First-principles data

NiBr₂, two-dimensional crystal, same cell size and shape as NiCl₂; PW91+U; electron affinity 4.28 eV